Calculated properties

[Hf(HO$_{2}$)(O$_{2}$)(OH)$_{3}$(H$_{2}$O)]2- (solvent: water) (distorted pentagonal bipyramidal, singlet, ligand bound by 3 O, protonated at O; ligand, in any protonation state: peroxide) was studied in ωB97M-V/SMD//B3LYP-D4 with no outer waters, where its lowest Wiberg bond order from Hf to the ligand's O equals 0.46, its highest Wiberg bond order from Hf to the ligand's O equals 0.63, its lowest Wiberg bond order from Hf to hydroxide equals 0.56, its highest Wiberg bond order from Hf to hydroxide equals 0.67 and its Wiberg bond order from Hf to water equals 0.25.